Computed values

[DFT (r2SCAN)] F-43m 3C-SiC with Te impurities filling 3.7% of the Si sites (N_Te = 1.8×10²¹ cm⁻³), periodically repeated neutral impurity with -43m point symmetry, at the pure host's r2SCAN lattice constants (remark: not checked against measurements; another form is close in energy, and other methods may prefer it): mean nearest-neighbor distance of Te = 2.049 Å, displacement of Te from the lattice site = 0.00 Å, mean nearest-neighbor distance of the replaced atom in the undoped host = 1.887 Å, mean linear lattice strain if the cell were freed = 0.508 %, linear lattice strain per dopant density = 2.84 Å³, computed change in the band gap from the dopants' lattice strain alone = 0.010 eV
[DFT (r2SCAN)] Si3Ge (space group P-4m2) with 4.17% of the Si atoms replaced by Te (1.5×10²¹ cm⁻³), ordered alloy, periodic array of neutral dopants, site beside 2 Si and 2 Ge, at the undoped r2SCAN lattice, site symmetry mm2 (remark: not checked against measurements; another form is close in energy, and other methods may prefer it): mean nearest-neighbor distance of Te = 2.688 Å, shortest nearest-neighbor distance of Te = 2.649 Å, longest nearest-neighbor distance of Te = 2.727 Å, displacement of Te from the lattice site = 0.01 Å, mean nearest-neighbor distance of the replaced atom in the undoped host = 2.379 Å